Simulation summary

We ran r²SCAN on Na₂ZnGeO₄ (space group Pna2₁, orthorhombic) (element: Na) and found that its sodium binding energy (weakest-bound atom) is 4.63 eV, its extraction voltage of the most weakly bound Na atom is 4.63 V, its decrease in cell volume on removing the least strongly bound Na atom is 10.7 Å³ and its ΔM_tot of the cell on removal of one Na atom is 1 μB.

When Na₃Nb₃MoO₁₂ (space group R3̄, rhombohedral) (element: Na) is calculated with r²SCAN, the sodium binding energy (weakest-bound atom) is 5.56 eV, the extraction voltage of the most weakly bound Na atom is 5.56 V, the decrease in cell volume on removing the least strongly bound Na atom is -7.3 Å³, the ΔM_tot of the cell on removal of one Na atom is 1 μB and the potential at which sodium deinsertion begins is 5.56 V.

We ran r²SCAN on Na2ZnTiO4 (space group Pc) (element: Na) and found that its sodium binding energy (weakest-bound atom) is 4.66 eV, its extraction voltage of the most weakly bound Na atom is 4.66 V, its decrease in cell volume on removing the least strongly bound Na atom is -3.9 Å³, its ΔM_tot of the cell on removal of one Na atom is 1 μB and its potential at which sodium deinsertion begins is 4.66 V.

When Na3SbO4 (space group P2/c) (element: Na) is calculated with r²SCAN, the sodium binding energy (weakest-bound atom) is 4.22 eV, the extraction voltage of the most weakly bound Na atom is 4.22 V, the decrease in cell volume on removing the least strongly bound Na atom is -3.0 Å³, the ΔM_tot of the cell on removal of one Na atom is 1 μB and the potential at which sodium deinsertion begins is 4.22 V.